Calculated properties

| Compound | Space group | Theory | Remark | Total (electronic + ionic) dielectric constant |
|---|---|---|---|---|
| Ag3BiK3P | R3m | r2SCAN meta-GGA | - | 12.4 |
| Bi4O7 | P-1 | r2SCAN meta-GGA | - | 34.9 |
| Cd2PbSeSnTe3 | Pm | r2SCAN meta-GGA | doubtful | 18.9 |
| Zn2AsBr | I-42d | GGA-PBEsol | doubtful | 13.6 |